Computed values

formula & case & functional & remark & result \\
\hline
one Ni atom on free-standing monolayer h-BN with a four-atom hole (one N and its three neighbours) whose 6 rim atoms each carry one H & - & RPBE on r2SCAN+rVV10 geometries & the same calculation in r2SCAN+rVV10 missed its lab check & ΔE$_{TS}$ for atom permeation, referenced to the gas-phase atom 0.25 eV; relative energy of the pass-through transition state (zero: adatom on pristine sheet) 0.68 eV \\
non-crystalline InGaZnO$_4$ & O atom (neighbours Zn at 2.02 Å (which has 3 O), Zn at 2.03 Å (4 O), In at 2.16 Å (6 O), In at 2.17 Å (6 O); 2.52 Å from the defect) at an O vacancy (charge 0; the missing O was bonded to 1 Ga and 2 Zn; nearest metals Ga at 1.5 Å, Zn at 1.5 Å, Zn at 2.2 Å, Ga at 3.2 Å and Ga at 3.6 Å), broadening = 1 eV, energy calibrated to expt. ZnO peak & r2SCAN with half a core hole & such values missed their lab check; a learned potential made the glass & X-ray absorption onset E$_{onset}$ at the O K edge (0.25 Mb criterion) 531.44 eV; O K-edge XAS centroid (528–548 eV) 538.66 eV; position of the 1st of 4 absorption peaks at the O K edge 533.1 eV; energy of the 2nd of 4 peaks in the O K-edge XANES 534.8 eV; O K-edge photoabsorption peak location (no. 3 of 4) 538.6 eV; position of the 4th of 4 absorption peaks at the O K edge 547.3 eV \\
reaction Ru(cymene)(chd)* → Ru(cyclo[C(C(CH3)2)CHCHC(CH3)CHCH])(chd)* + H* on Ru(0001) precovered with 0.6 cymene per nm² & 1.59 nm² cell, chd: 1,3-cyclohexadiene, cymene: p-cymene & rev-vdW-DF2 & this method missed its lab check on clean surfaces' barriers; any barrier to entering the layer is left out & E$_a$,app (from the gas-phase reactant) -1.24 eV \\
bare Rh(111) slab & C atom (in CO; bonded to O, and to 3 Rh of the surface) of reacted COS (split into CO (on Rh) and S (on Rh)), adsorbed at a surface density of 1.01 × 10¹⁴ per cm² & RPBE ΔSCF on r2SCAN+rVV10 geometries & not checked against measurements; other products may be lower & binding-energy shift ΔE$_b$ of the C 1s photoemission peak after adding the work function of the surface without adsorbates, taking C attached to O and S in gas-phase COS as zero -4.87 eV \\
pseudomorphic In$_{0.5}$Ga$_{0.5}$P/GaAs(001) & Ga atom (bonded to 4 P at 2.38 to 2.39 Å; 2.1 Å into the In0.5Ga0.5P from the interface) in a stack & PBEsol ΔSCF on HSE06 geometries & atoms' shifts narrowly missed their lab check; one small model of the interface; the alloy is an ordered stand-in; includes this model's interface dipole & Ga 2p core-electron binding energy shift (ΔCEBE), with the GaAs interior average set to zero 0.11 eV; initial-state contribution to the Ga 2p core-level shift relative to the mean line inside the GaAs 0.03 eV; core-hole screening contribution to the Ga 2p shift with respect to the average line in the interior of the GaAs 0.08 eV \\
solid Pt(C5H7O2)2 & molecular solid, P$\bar{1}$, 1 f.u. per primitive cell & r2SCAN+rVV10//rev-vdW-DF2 & the same calculation in rev-vdW-DF2 missed its lab check on differences between like compounds & vibrationless sublimation energy Δ$_{sub}$E at 0 K 138.4 kJ/mol; ΔH$_{sub}$(298 K) 133.4 kJ/mol \\
Ir(111)-(2×2) with 0.25 ML of O in fcc sites & surface Ir atom (bonded to H and 9 Ir, and to Al of the adsorbate; 1.1 Å below the adsorbate-free surface's top heavy atom) beside reacted AlHMe2 (split into CH3Al (on Ir and O), H (on Ir) and CH3 (on O)), adsorbed at a surface density of 0.98 × 10¹⁴ per cm² & r2SCAN ΔSCF on r2SCAN+rVV10 geometries & its lab check passed, but had no case like this; other products may be lower & BE(Ir 4f7/2) relative to the Fermi edge with single-line experimental calibration 60.57 eV; E$_B$(Ir 4f7/2) − E$_B$(substrate Ir 4f7/2) -0.24 eV; Ir 4f7/2 XPS shift due to initial-state effects, measured from the substrate's own peak -0.49 eV; final-state contribution to the Ir 4f7/2 core-level shift relative to the substrate peak 0.25 eV \\
low quartz (SiO$_2$) & Re replacing Si (ReSi), charge -1, spin 2, about C2 symmetry, nucleus: O with 1 Si at 1.58 Å and 1 Re at 1.97 Å, 1.97 Å from the atom with the most spin, mean of 2 alike & DD-PBE0 on HSE06 geometries & the ground state is unsure & ¹⁷O isotropic hyperfine coupling constant -4.56 MHz; ¹⁷O anisotropic hfi parameter (A∥ − a)/2 2.42 MHz; ¹⁷O NQCC -3.92 MHz; spin-up minus spin-down electron count in the atom's Voronoi cell 0.165 electrons \\
AlHI(a) → AlI(a) + H(a) on the Mo(110) facet & - & harmonic transition-state theory on rev-vdW-DF2 & this method missed its lab check on barriers; an adsorbate has partly split & log10 of the rate constant of the forward reaction in s⁻¹ at 200 °C 12.9; log10 of the rate constant of the forward reaction in s⁻¹ at 300 °C 12.9; log10 of the rate constant of the forward reaction in s⁻¹ at 400 °C 12.9 \\
wurtzite GaN with Sc on 25% of the cation sites, with the dopants filling adjacent basal planes in turn & stress-free, Ga36Sc12N48 cell & r2SCAN+rVV10 & - & ECN(Sc) 3.9; average bond length l$_{av}$ of Sc 2.040 Å; ECN(Ga) 4.0; average bond length l$_{av}$ of Ga 1.966 Å; ECN(N) 4.0; average bond length l$_{av}$ of N 1.982 Å \\
Br$_2$ adsorbed on OH-terminated amorphous Al$_2$O$_3$ (7.2 OH nm⁻²) & coverage 0.90 × 10¹⁴ cm⁻², molecular state & r2SCAN+rVV10 & one small patch, and a learned potential made the glass; the surface is metastable, as it has a lower form; a bond of the surface opens & min. d(Br–O), adsorbate Br to surface O 2.28 Å; shortest O-H···Br hydrogen bond length, from surface H to acceptor Br 2.42 Å; largest Br-Br bond length change, adsorbed minus free molecule 0.141 Å \\
chlorine-on-oxygen substitutional defect in amorphous indium-gallium-zinc oxide (In:Ga:Zn molar ratio of 2:1:2) & charge +1, as a chloride ion, with Cl bonded to Zn at 2.38 Å, In at 2.50 Å, In at 2.61 Å, In at 2.72 Å & r2SCAN & a learned potential made the glass & highest harmonic wavenumber of the defect with the host atoms frozen 289 1/cm; net Bader charge of that chlorine atom -0.65 e \\
the gas-phase reaction MoOF3 + SiH4 → Mo(O)HF2 + SiH3F & - & transition-state theory on r2SCAN-D4//PBE0-D3(BJ) & not checked against measurements & log10(k′/s⁻¹), with k′ the pseudo-first-order rate constant at 100 Pa co-reactant and 200 °C 0.2; log10(k′/s⁻¹), with k′ the pseudo-first-order rate constant at 100 Pa co-reactant and 300 °C 0.5; log10(k′/s⁻¹), with k′ the pseudo-first-order rate constant at 100 Pa co-reactant and 400 °C 0.8 \\
amorphous SiO$_2$ (OH/Si = 1/6, modeled as Si$_{36}$O$_{75}$H$_6$) & one NH3 molecule, saddle point at a single cell's diffusion bottleneck, in an Si10O10 ring, centered 2.37 Å from the closest atom of the guest-free glass, closest contact d(H–O) = 1.88 Å & r2SCAN+rVV10 & the glass is a bond-switching model; a lower path may be missing & highest harmonic eigenfrequency of the guest with the glass immobilised 3580 1/cm; 2nd highest harmonic frequency of the guest (host atoms fixed) 3550 1/cm; 3rd highest harmonic frequency of the guest (host atoms fixed) 3460 1/cm; guest harm. vib. freq. (4th highest, glass fixed) 1670 1/cm; guest harm. vib. freq. (5th highest, glass fixed) 1650 1/cm; guest harm. vib. freq. (6th highest, glass fixed) 1180 1/cm \\
1,2,4-triazole adsorbed on bare θ-TaN(0001), ending in Ta & coverage 1.12 × 10¹⁴ cm⁻², molecular state & vdW-DF2 & the same calculation in r2SCAN+rVV10 missed its lab check; the surface is metastable, as it has a lower form & adsorption energy E$_{ads}$ (negative = exothermic) -1.78 eV \\
gaseous RuF3Cl & name: chlorotrifluororuthenium & ωB97M-V//ωB97X-D3(BJ) & a ground state's spin is unsure; spin-contaminated & Cl 3p character of the vertically ionized orbital 72 %; Ru 4d character of the vertically ionized orbital 20 %; F 2p character of the vertically ionized orbital 7 %; r$_{rms}$ of the orbital vacated on vertical ionisation 1.6 Å \\
electron-induced loss of a singly charged hydrogen cation from gas-phase InH$_2$I leaving neutral InHI and 2 free electrons & - & B2GP-PLYP-D3(BJ)//ωB97X-D3(BJ) & not checked against measurements & E$_{th}$ (thermochemical, 0 K) 16.33 eV \\
monoclinic HfO$_2$ & Mo replacing Hf (MoHf), charge -3, spin 1/2, about C1 symmetry, nucleus: O with 3 Hf at 2.08 to 2.14 Å, 2.77 Å from the atom with the most spin & r2SCAN on HSE06 geometries & this charge is never the stable one; in a test radical the isotropic part was over 25% off the all-electron value & ¹⁷O isotropic hyperfine coupling constant -20.4 MHz; ¹⁷O anisotropic hfi parameter (A∥ − a)/2 -3.37 MHz \\
lanthanum replacing hafnium paired with a vacancy of oxygen at the 180-degree domain wall on (100) in polar orthorhombic (Pca21) HfO$_2$ & DW with no tetragonal-mode reversal or polar-layer shift, charge state +1, complex at (0, 0, 0) and (0.25, -0.25, 0.25) of the nonpolar parent, 3-coordinate O site, 51 Å² of DW per complex & HSE06 on r2SCAN+rVV10 geometries & not checked against measurements; the defect changes its form as the wall passes; the defect's form is only metastable; uncorrected for its images' field, which can attract the wall & absolute value of the defect energy difference between the two domains 0.425 eV \\
Ru(0001)/double-layer graphene coincidence interface containing Co & 0.82 nm² per solute atom, 13:16 coincidence of surface unit cells, 13.9° in-plane rotation, strain in graphene of -1% and -1% & r2SCAN+rVV10 & not checked against measurements; an idealized interface, with no sites tried inside the graphene & ΔE$_{seg}$^s, bulk Ru substitutional site → Ru fracture surface (negative if segregation is favored) -0.47 eV \\
first transition state in the aqueous cleavage of the Si-N bond of Si(NH2)3-NH2 (a cluster model of silicon nitride) by F⁻ & 3 further explicit waters, etchant at 1 mol/L, associative path; at this point: Si-F forms & B3LYP-D4/C-PCM & - & Si–N_LG distance (LG: leaving group) 1.761 Å; magnitude of the imaginary frequency ν‡ 164 1/cm; Si···F distance for the bond being formed 2.358 Å; angle θ between the incipient bond and the bond to the leaving group (LG) 79 ° \\
AlCl$_2$(ads) → AlCl(ads) + Cl(ads) on RhAl(110) with mixed Al/Rh termination & - & RPBE//rev-vdW-DF2 & - & intrinsic activation energy of the surface step, from the adsorbed reactant 0.21 eV \\
amorphous In-Zn mixed oxide with a molar In-to-Zn ratio of 2:1 & O atom (bonded to 2 In and 1 Zn; 3.14 Å from the defect) at an O vacancy (charge +2; the missing O was bonded to 3 In; nearest metals In at 2.1 Å, In at 2.6 Å, In at 3.4 Å, In at 3.5 Å and In at 3.5 Å) & LAK on r2SCAN geometries & such values missed their lab check; a learned potential made the glass & nuclear quadrupole coupling constant C_Q of ¹⁷O 4.15 MHz \\
rutile-type TiO$_2$ with 1 Al and 1 Sb substituted on the Ti sublattice per 8-formula-unit cell & lowest-energy ordering found, stress-free Imm2 structure, ideal rutile setting with a ≤ b, clamped single-domain response at 0 K & LDA & the same calculation in r2SCAN+rVV10 missed its lab check; functionals disagree on whether it's polar; undoped rutile TiO2 comes out much too soft & effective k value along c over ±1 MV/cm 95.7; induced dipole moment per unit volume at 1 MV/cm along +c or −c, whichever is dielectrically stiffer 8.32 μC/cm²; stored energy density U for a 1 MV/cm field in the less polarizable sense of the c axis 4.02 J/cm³; electric polarisation induced by a 1 MV/cm field in the more polarisable sense of the c axis 8.46 μC/cm²; electrostatic energy density stored under a field of 1 MV/cm applied in the softer sense of the c axis 4.09 J/cm³ \\